Calculations on an O atom (bonded to 3 In at 2.01 to 2.12 Å) in amorphous In2O3 (quenched sample no. 4, free of defects) with r²SCAN (remark: such values missed their lab check; a learned potential made the glass) yield an electric quadrupole coupling constant C_Q of the O-17 nucleus of 4.07 MHz and an EFG asymmetry parameter η of 0.14.
Calculations on an O atom (bonded to 1 In and 2 Ga; 3.95 Å from the defect) at interstitial H (charge +1; as a hydroxyl; nearest metals Ga at 2.5 Å, In at 2.6 Å, In at 2.7 Å, In at 2.9 Å and Ga at 2.9 Å) in amorphous InGaZnO4 with r²SCAN (remark: such values missed their lab check; a learned potential made the glass; includes a lasting rearrangement of the glass) yield an electric quadrupole coupling constant C_Q of the O-17 nucleus of 4.46 MHz and an EFG asymmetry parameter η of 0.47.
Calculations on an O atom (bonded to 1 In and 3 Zn; 3.97 Å from the defect) at an O vacancy holding one H (charge +1; as H on metal; the missing O was bonded to 1 Ga and 3 Zn; nearest metals Ga at 1.7 Å, Zn at 1.9 Å, Zn at 2.5 Å, Zn at 2.6 Å and Zn at 3.2 Å) in In-Ga-Zn oxide (amorphous, 1:1:4 metal atomic ratio) with LAK on r2SCAN geometries (remark: such values missed their lab check; a learned potential made the glass; includes a lasting rearrangement of the glass) yield an electric quadrupole coupling constant C_Q of the O-17 nucleus of 1.81 MHz.
With LAK on r2SCAN geometries, we obtain for an O atom (bonded to 1 In and 3 Zn; 3.17 Å from the defect) at interstitial H (charge -1; as H on metal; nearest metals Zn at 1.7 Å, In at 1.9 Å, Zn at 2.7 Å, Ga at 2.9 Å and Zn at 3.4 Å) in In-Ga-Zn oxide (amorphous, 1:1:2 metal atomic ratio) (remark: such values missed their lab check; a learned potential made the glass; usually not the lowest form at this charge; includes a lasting rearrangement of the glass) an electric quadrupole coupling constant C_Q of the O-17 nucleus of 3.77 MHz.
With LAK on r2SCAN geometries, we obtain for an O atom (bonded to 3 In and 1 Zn; 3.45 Å from the defect) at an O vacancy holding two H (charge +2; as one H on metal and a hydroxyl; the missing O was bonded to 2 In and 2 Zn; nearest metals In at 2.0 Å, Zn at 2.2 Å, In at 2.4 Å, Zn at 2.7 Å and Zn at 3.1 Å) in amorphous In-Ga-Zn oxide (In:Ga:Zn = 3:1:1) (remark: such values missed their lab check; a learned potential made the glass) an electric quadrupole coupling constant C_Q of the O-17 nucleus of 1.58 MHz.
With HSE06 on r2SCAN geometries, we obtain for an O atom (bonded to 3 In and 1 Zn at 1.89 to 2.19 Å) in In-Ga-Zn oxide (amorphous, 2:1:1 metal atomic ratio) (quenched sample no. 7, free of defects) (remark: such values missed their lab check; a learned potential made the glass) an electric quadrupole coupling constant C_Q of the O-17 nucleus of 1.59 MHz.